## c-BAs, potassium at the boron position
r²SCAN with HSE06 band edges results
remark: not converged with the cell's size; unreliable, as a larger cell changes the relaxation energy greatly
structural relaxation energy after a defect of charge -1 captures a hole: 0.20 eV
⟨ħω⟩ (h⁺ capture, initial q = -1): 40 meV

## C (#227), substitutional cadmium atom, spin state with total moment 2 μB for defect charge 0 and 1 μB for defect charge -1
HSE06 results
remark: such values missed their lab check
structural relaxation energy of the q = 0 state from the atomic positions of the q = -1 state: 0.12 eV
mean number of phonons emitted (Huang–Rhys factor) on relaxing in charge state 0 from the charge -1 geometry: 2.4
effective phonon energy at charge 0, 0/-1 configuration coordinate: 49 meV
structural relaxation energy of the q = -1 state from the atomic positions of the q = 0 state: 0.12 eV
mean number of phonons emitted (Huang–Rhys factor) on relaxing in charge state -1 from the charge 0 geometry: 2.3
effective phonon energy at charge -1, 0/-1 configuration coordinate: 51 meV

## bixbyite In2O3 (Ia-3), interstitial F, net spin 1 μB at charge 0 and 0 μB at charge -1
DD-r²SCAN results
remark: from an extrapolated curve; such values missed their lab check
structural relaxation energy of the q = 0 state from the atomic positions of the q = -1 state: 1.34 eV

## HfZrO4 (Pc), interstitial N, net spin 1 μB at charge +2 and 0 μB at charge +1, in a metastable form at charge +1
HSE06 results
remark: such values missed their lab check
structural relaxation energy of the q = +2 state from the atomic positions of the q = +1 state: 1.47 eV
mean number of phonons emitted (Huang–Rhys factor) on relaxing in charge state +2 from the charge +1 geometry: 38
effective phonon energy at charge +2, +2/+1 configuration coordinate: 35 meV
structural relaxation energy of the q = +1 state from the atomic positions of the q = +2 state: 1.77 eV
mean number of phonons emitted (Huang–Rhys factor) on relaxing in charge state +1 from the charge +2 geometry: 35
effective phonon energy at charge +1, +2/+1 configuration coordinate: 47 meV

## α-Al2O3 (R-3c), interstitial Pt, net spin 0 μB at charge +2 and 1 μB at charge +1
HISS results
remark: such values missed their lab check
structural relaxation energy of the q = +2 state from the atomic positions of the q = +1 state: 2.07 eV
mean number of phonons emitted (Huang–Rhys factor) on relaxing in charge state +2 from the charge +1 geometry: 88
effective phonon energy at charge +2, +2/+1 configuration coordinate: 20 meV
structural relaxation energy of the q = +1 state from the atomic positions of the q = +2 state: 2.10 eV
mean number of phonons emitted (Huang–Rhys factor) on relaxing in charge state +1 from the charge +2 geometry: 81
effective phonon energy at charge +1, +2/+1 configuration coordinate: 22 meV

## zinc-blende BN, vacant nitrogen site, spin state with total moment 1 μB for defect charge 0 and 0 μB for defect charge -1
HSE06 results
remark: such values missed their lab check
structural relaxation energy of the q = 0 state from the atomic positions of the q = -1 state: 1.73 eV
mean number of phonons emitted (Huang–Rhys factor) on relaxing in charge state 0 from the charge -1 geometry: 23
effective phonon energy at charge 0, 0/-1 configuration coordinate: 72 meV
structural relaxation energy of the q = -1 state from the atomic positions of the q = 0 state: 1.32 eV
mean number of phonons emitted (Huang–Rhys factor) on relaxing in charge state -1 from the charge 0 geometry: 18
effective phonon energy at charge -1, 0/-1 configuration coordinate: 70 meV

## InGaZnO4 (#10), complex formed by nitrogen at the oxygen position and silicon at the gallium position, no cation disorder, O site with first shell of 2 Ga + 2 Zn at mean distance 2.03 Å, net spin moment 1 μB in charge state +1 and 0 μB in charge state 0
HISS results
remark: such values missed their lab check
structural relaxation energy of the q = +1 state from the atomic positions of the q = 0 state: 1.34 eV
mean number of phonons emitted (Huang–Rhys factor) on relaxing in charge state +1 from the charge 0 geometry: 46
effective phonon energy at charge +1, +1/0 configuration coordinate: 26 meV
structural relaxation energy of the q = 0 state from the atomic positions of the q = +1 state: 1.37 eV
mean number of phonons emitted (Huang–Rhys factor) on relaxing in charge state 0 from the charge +1 geometry: 46
effective phonon energy at charge 0, +1/0 configuration coordinate: 26 meV

## cubic ZnS, scandium at the zinc position, spin state with total moment 0 μB for defect charge +1 and 1 μB for defect charge 0
HISS results
remark: such values missed their lab check
structural relaxation energy of the q = +1 state from the atomic positions of the q = 0 state: 0.41 eV
mean number of phonons emitted (Huang–Rhys factor) on relaxing in charge state +1 from the charge 0 geometry: 12
effective phonon energy at charge +1, +1/0 configuration coordinate: 32 meV
structural relaxation energy of the q = 0 state from the atomic positions of the q = +1 state: 0.40 eV
mean number of phonons emitted (Huang–Rhys factor) on relaxing in charge state 0 from the charge +1 geometry: 12
effective phonon energy at charge 0, +1/0 configuration coordinate: 31 meV

## α-quartz SiO2 (P3221), F on O's site next to Mg on Si's site, net spin 1 μB at charge 0 and 0 μB at charge -1
HISS results
remark: such values missed their lab check
structural relaxation energy of the q = 0 state from the atomic positions of the q = -1 state: 1.40 eV
mean number of phonons emitted (Huang–Rhys factor) on relaxing in charge state 0 from the charge -1 geometry: 31
effective phonon energy at charge 0, 0/-1 configuration coordinate: 38 meV
structural relaxation energy of the q = -1 state from the atomic positions of the q = 0 state: 1.67 eV
mean number of phonons emitted (Huang–Rhys factor) on relaxing in charge state -1 from the charge 0 geometry: 31
effective phonon energy at charge -1, 0/-1 configuration coordinate: 47 meV

## anatase TiO2, iron at the titanium position, spin state with total moment 5 μB for defect charge -1 and 4 μB for defect charge -2
HSE06 results
remark: such values missed their lab check
structural relaxation energy of the q = -1 state from the atomic positions of the q = -2 state: 0.73 eV
mean number of phonons emitted (Huang–Rhys factor) on relaxing in charge state -1 from the charge -2 geometry: 9.7
effective phonon energy at charge -1, -1/-2 configuration coordinate: 67 meV
effective phonon energy at charge -2, -1/-2 configuration coordinate: 61 meV

## β-Ga2O3, potassium at the gallium position, gallium site having 6 oxygen neighbours, mean distance 2.00 Å, excess of spin-up over spin-down worth 1 μB at charge +1 and 0 μB at charge 0
DD-r²SCAN results
remark: the same atoms are lower as another defect; such values missed their lab check
structural relaxation energy of the q = +1 state from the atomic positions of the q = 0 state: 1.26 eV
mean number of phonons emitted (Huang–Rhys factor) on relaxing in charge state +1 from the charge 0 geometry: 32
effective phonon energy at charge +1, +1/0 configuration coordinate: 33 meV
structural relaxation energy of the q = 0 state from the atomic positions of the q = +1 state: 1.37 eV
mean number of phonons emitted (Huang–Rhys factor) on relaxing in charge state 0 from the charge +1 geometry: 31
effective phonon energy at charge 0, +1/0 configuration coordinate: 40 meV

## ZnO, complex formed by nitrogen at the oxygen position and interstitial hydrogen, spin state with total moment 1 μB for defect charge +3 and 0 μB for defect charge +2
HSE06 results
remark: one charge is never the lowest (negative U); the pair isn't bound at some charges; such values missed their lab check
structural relaxation energy of the q = +3 state from the atomic positions of the q = +2 state: 1.10 eV
mean number of phonons emitted (Huang–Rhys factor) on relaxing in charge state +3 from the charge +2 geometry: 32
effective phonon energy at charge +3, +3/+2 configuration coordinate: 30 meV
structural relaxation energy of the q = +2 state from the atomic positions of the q = +3 state: 1.34 eV
mean number of phonons emitted (Huang–Rhys factor) on relaxing in charge state +2 from the charge +3 geometry: 39
effective phonon energy at charge +2, +3/+2 configuration coordinate: 32 meV

## 4H-SiC, complex formed by magnesium at the silicon position and silicon on the carbon site, carbon and silicon sites both quasi-cubic, net magnetic moments of 2 and 1 μB for charge states +2 and +1 respectively, charge state +1 in a metastable configuration
HSE06 results
remark: one charge is never the lowest (negative U); it has rearranged away from the named sites; such values missed their lab check
structural relaxation energy of the q = +2 state from the atomic positions of the q = +1 state: 0.37 eV
mean number of phonons emitted (Huang–Rhys factor) on relaxing in charge state +2 from the charge +1 geometry: 6.8
effective phonon energy at charge +2, +2/+1 configuration coordinate: 46 meV
structural relaxation energy of the q = +1 state from the atomic positions of the q = +2 state: 0.34 eV
mean number of phonons emitted (Huang–Rhys factor) on relaxing in charge state +1 from the charge +2 geometry: 6.3
effective phonon energy at charge +1, +2/+1 configuration coordinate: 46 meV

## A-type La2O3, silicon at the lanthanum position, total magnetic moment 1 μB for q = 0 and 0 μB for q = -1, metastable configuration at q = 0
r2SCAN results
remark: one charge is never the lowest (negative U); such values missed their lab check
structural relaxation energy of the q = 0 state from the atomic positions of the q = -1 state: 1.28 eV
mean number of phonons emitted (Huang–Rhys factor) on relaxing in charge state 0 from the charge -1 geometry: 36
effective phonon energy at charge 0, 0/-1 configuration coordinate: 31 meV
structural relaxation energy of the q = -1 state from the atomic positions of the q = 0 state: 1.19 eV
mean number of phonons emitted (Huang–Rhys factor) on relaxing in charge state -1 from the charge 0 geometry: 32
effective phonon energy at charge -1, 0/-1 configuration coordinate: 32 meV

## AlN, arsenic at the aluminum position, spin state with total moment 0 μB for defect charge +2 and 1 μB for defect charge +1
HSE06 results
remark: one charge is never the lowest (negative U); such values missed their lab check
structural relaxation energy of the q = +2 state from the atomic positions of the q = +1 state: 1.53 eV
mean number of phonons emitted (Huang–Rhys factor) on relaxing in charge state +2 from the charge +1 geometry: 19
effective phonon energy at charge +2, +2/+1 configuration coordinate: 79 meV
structural relaxation energy of the q = +1 state from the atomic positions of the q = +2 state: 1.26 eV
mean number of phonons emitted (Huang–Rhys factor) on relaxing in charge state +1 from the charge +2 geometry: 19
effective phonon energy at charge +1, +2/+1 configuration coordinate: 60 meV

## rutile SnO2 (P42/mnm), Bi on Sn's site, net spin 1 μB at charge 0 and 0 μB at charge -1
HSE06 results
remark: such values missed their lab check
structural relaxation energy of the q = 0 state from the atomic positions of the q = -1 state: 0.78 eV
mean number of phonons emitted (Huang–Rhys factor) on relaxing in charge state 0 from the charge -1 geometry: 14
effective phonon energy at charge 0, 0/-1 configuration coordinate: 50 meV
structural relaxation energy of the q = -1 state from the atomic positions of the q = 0 state: 0.72 eV
mean number of phonons emitted (Huang–Rhys factor) on relaxing in charge state -1 from the charge 0 geometry: 12
effective phonon energy at charge -1, 0/-1 configuration coordinate: 50 meV

## zinc-blende GaAs (F-43m), N on As's site next to a vacancy of As, net spin 1 μB at charge 0 and 0 μB at charge -1, in a metastable form at charge 0
HSE06 results
remark: one charge is never the lowest (negative U); such values missed their lab check
structural relaxation energy of the q = -1 state from the atomic positions of the q = 0 state: 0.58 eV

## 2H-WS2, carbon at the sulfur position, spin state with total moment 1 μB for defect charge -1 and 0 μB for defect charge -2
DD-r²SCAN results
remark: an unsure charge correction; such values missed their lab check
structural relaxation energy of the q = -1 state from the atomic positions of the q = -2 state: 0.11 eV
mean number of phonons emitted (Huang–Rhys factor) on relaxing in charge state -1 from the charge -2 geometry: 5.1
effective phonon energy at charge -1, -1/-2 configuration coordinate: 21 meV
structural relaxation energy of the q = -2 state from the atomic positions of the q = -1 state: 0.12 eV
mean number of phonons emitted (Huang–Rhys factor) on relaxing in charge state -2 from the charge -1 geometry: 5.4
effective phonon energy at charge -2, -1/-2 configuration coordinate: 23 meV

## ZnTe (F-43m), Sb on Zn's site, net spin 1 μB at charge +2 and 0 μB at charge +1
DD-r²SCAN results
remark: such values missed their lab check
structural relaxation energy of the q = +2 state from the atomic positions of the q = +1 state: 0.17 eV
mean number of phonons emitted (Huang–Rhys factor) on relaxing in charge state +2 from the charge +1 geometry: 11
effective phonon energy at charge +2, +2/+1 configuration coordinate: 14 meV
structural relaxation energy of the q = +1 state from the atomic positions of the q = +2 state: 0.20 eV
mean number of phonons emitted (Huang–Rhys factor) on relaxing in charge state +1 from the charge +2 geometry: 12
effective phonon energy at charge +1, +2/+1 configuration coordinate: 15 meV

## monoclinic HfO2, complex formed by lutetium at the hafnium position and lutetium at the hafnium position, spin state with total moment 1 μB for defect charge +1 and 0 μB for defect charge 0
r2SCAN results
remark: one charge would lose its carrier to a band; from an extrapolated curve; such values missed their lab check
structural relaxation energy of the q = +1 state from the atomic positions of the q = 0 state: 0.64 eV
mean number of phonons emitted (Huang–Rhys factor) on relaxing in charge state +1 from the charge 0 geometry: 25

## Si2N2O (Cmc21), vanadium (V, which isn't a vacancy) on Si's site, net spin 0 μB at charge +1 and 1 μB at charge 0
HISS results
remark: such values missed their lab check
structural relaxation energy of the q = +1 state from the atomic positions of the q = 0 state: 0.97 eV
mean number of phonons emitted (Huang–Rhys factor) on relaxing in charge state +1 from the charge 0 geometry: 14
effective phonon energy at charge +1, +1/0 configuration coordinate: 59 meV
structural relaxation energy of the q = 0 state from the atomic positions of the q = +1 state: 0.99 eV
mean number of phonons emitted (Huang–Rhys factor) on relaxing in charge state 0 from the charge +1 geometry: 15
effective phonon energy at charge 0, +1/0 configuration coordinate: 59 meV

## cubic Y2O3 (Ia-3), Sb on Y's site, on the Y site with 6 O neighbours at a mean 2.28 Å, net spin 0 μB at charge -2 and 1 μB at charge -3
HISS results
remark: it has rearranged away from the named sites; one charge is never the lowest (negative U); such values missed their lab check
structural relaxation energy of the q = -2 state from the atomic positions of the q = -3 state: 2.09 eV

## Si, complex formed by a substitutional carbon atom and interstitial chlorine, total magnetic moment 1 μB for q = 0 and 0 μB for q = -1, metastable configuration at q = -1
HSE06 results
remark: one charge would lose its carrier to a band; such values missed their lab check
structural relaxation energy of the q = 0 state from the atomic positions of the q = -1 state: 0.14 eV
mean number of phonons emitted (Huang–Rhys factor) on relaxing in charge state 0 from the charge -1 geometry: 5.0
effective phonon energy at charge 0, 0/-1 configuration coordinate: 27 meV
structural relaxation energy of the q = -1 state from the atomic positions of the q = 0 state: 0.08 eV
mean number of phonons emitted (Huang–Rhys factor) on relaxing in charge state -1 from the charge 0 geometry: 3.0
effective phonon energy at charge -1, 0/-1 configuration coordinate: 25 meV

## GaN, complex formed by tin at the gallium position and interstitial hydrogen, total magnetic moment 1 μB for q = +1 and 0 μB for q = 0, metastable configuration at q = +1
DD-r²SCAN results
remark: one charge is never the lowest (negative U); such values missed their lab check
structural relaxation energy of the q = +1 state from the atomic positions of the q = 0 state: 0.82 eV
mean number of phonons emitted (Huang–Rhys factor) on relaxing in charge state +1 from the charge 0 geometry: 20
effective phonon energy at charge +1, +1/0 configuration coordinate: 37 meV
structural relaxation energy of the q = 0 state from the atomic positions of the q = +1 state: 1.18 eV
mean number of phonons emitted (Huang–Rhys factor) on relaxing in charge state 0 from the charge +1 geometry: 23
effective phonon energy at charge 0, +1/0 configuration coordinate: 49 meV

## MgO, zinc at the magnesium position, spin state with total moment 1 μB for defect charge +1 and 0 μB for defect charge 0
DD-r²SCAN results
remark: such values missed their lab check
structural relaxation energy of the q = +1 state from the atomic positions of the q = 0 state: 0.87 eV
mean number of phonons emitted (Huang–Rhys factor) on relaxing in charge state +1 from the charge 0 geometry: 13
effective phonon energy at charge +1, +1/0 configuration coordinate: 54 meV
structural relaxation energy of the q = 0 state from the atomic positions of the q = +1 state: 1.04 eV
mean number of phonons emitted (Huang–Rhys factor) on relaxing in charge state 0 from the charge +1 geometry: 15
effective phonon energy at charge 0, +1/0 configuration coordinate: 61 meV

## tetragonal SrTiO3, copper at the titanium position, total magnetic moment 1 μB for q = 0 and 2 μB for q = -1, metastable configuration at q = 0
HSE06 results
remark: may be a broken-symmetry spin state; depends on the cell's size; may include a distortion of the host itself; from an extrapolated curve; such values missed their lab check
structural relaxation energy of the q = -1 state from the atomic positions of the q = 0 state: 1.10 eV
mean number of phonons emitted (Huang–Rhys factor) on relaxing in charge state -1 from the charge 0 geometry: 28

## β-Si3N4, carbon at the silicon position, spin state with total moment 1 μB for defect charge -3 and 0 μB for defect charge -4
DD-r²SCAN results
remark: one charge is never the lowest (negative U); it has rearranged away from the named sites; the same atoms are lower as another defect; an unsure charge correction; such values missed their lab check
structural relaxation energy of the q = -3 state from the atomic positions of the q = -4 state: 2.33 eV
mean number of phonons emitted (Huang–Rhys factor) on relaxing in charge state -3 from the charge -4 geometry: 50
effective phonon energy at charge -3, -3/-4 configuration coordinate: 44 meV
structural relaxation energy of the q = -4 state from the atomic positions of the q = -3 state: 1.91 eV
mean number of phonons emitted (Huang–Rhys factor) on relaxing in charge state -4 from the charge -3 geometry: 33
effective phonon energy at charge -4, -3/-4 configuration coordinate: 54 meV

## zinc-blende AlAs (F-43m), Cr on Al's site, net spin 2 μB at charge +1 and 3 μB at charge 0
DD-r²SCAN results
remark: may be a broken-symmetry spin state; such values missed their lab check
structural relaxation energy of the q = +1 state from the atomic positions of the q = 0 state: 0.19 eV
mean number of phonons emitted (Huang–Rhys factor) on relaxing in charge state +1 from the charge 0 geometry: 11
effective phonon energy at charge +1, +1/0 configuration coordinate: 15 meV
structural relaxation energy of the q = 0 state from the atomic positions of the q = +1 state: 0.20 eV
mean number of phonons emitted (Huang–Rhys factor) on relaxing in charge state 0 from the charge +1 geometry: 11
effective phonon energy at charge 0, +1/0 configuration coordinate: 16 meV

## diamond-cubic Ge (Fd-3m), S on Ge's site next to Sn on Ge's site, net spin 1 μB at charge +1 and 0 μB at charge 0
HSE06 results
remark: it has rearranged away from the named sites; such values missed their lab check
structural relaxation energy of the q = 0 state from the atomic positions of the q = +1 state: 0.14 eV

## molybdenite (MoS2) (#194), vacant sulfur site, spin state with total moment 0 μB for defect charge 0 and 1 μB for defect charge -1
HISS results
remark: may be a broken-symmetry spin state; such values missed their lab check
structural relaxation energy of the q = 0 state from the atomic positions of the q = -1 state: 0.15 eV
mean number of phonons emitted (Huang–Rhys factor) on relaxing in charge state 0 from the charge -1 geometry: 7.1
effective phonon energy at charge 0, 0/-1 configuration coordinate: 22 meV
structural relaxation energy of the q = -1 state from the atomic positions of the q = 0 state: 0.14 eV
mean number of phonons emitted (Huang–Rhys factor) on relaxing in charge state -1 from the charge 0 geometry: 7.0
effective phonon energy at charge -1, 0/-1 configuration coordinate: 20 meV